{"formula": "Y2Sc3In2N7", "sg": "R3m", "case": "Zr substituting for Sc (site 3 of 3), 1 in 9", "xc": "optB88-vdW", "remark": "doubtful: it includes the strain energy of another functional's geometry", "substitutional energy [eV]": 0.17}
{"formula": "In₆P₅As", "sg": "#25", "case": "In-site Zn (ZnIn) (site 4 of 4), 1 in 12", "xc": "PET-OMat-S (machine-learned potential)", "substitutional energy [eV]": 0.37}
{"formula": "Cs2LiBi", "sg": "Cmcm", "case": "Te substituting for Bi, 1 in 8", "xc": "DFT (LDA)", "remark": "doubtful: it includes the strain energy of another functional's geometry", "substitutional energy [eV]": -1.01}
{"formula": "La₃TiAlS₇", "sg": "#173", "case": "S-site Cl (ClS) (site 3 of 3), 1 in 14", "xc": "DFT-PBEsol", "substitutional energy [eV]": 0.08}